At the r²SCAN+rVV10 level, CaCu4In (F-43m) (at 4 GPa) shows an electronic density of states near the Fermi level (within about 0.2 eV) of 0.427 states/eV per atom.